Computed values

transition-state theory on rev-vdW-DF2//r2SCAN+rVV10 run on amorphous Si3N4 with 4.3 NH2 and 4.3 NH per nm², reaction N-H* + Mo(MeCp)(CO)2(NO) → N-Mo(CO)2(NO)* + MeCpH (Mo(MeCp)(CO)2(NO) = dicarbonyl(methylcyclopentadienyl)(nitrosyl)molybdenum), 1.16 nm² cell, gas at 10 Pa (remark: this method missed its lab check on sticking probabilities; its edge-sharing tetrahedra may be unusually reactive; one patch of a glass that a learned potential made; the slab has a lower form; with estimated vibrations) finished: log10 of the first-order rate constant for reaction of the adsorbed species, in s⁻¹, at 250 °C = -1.2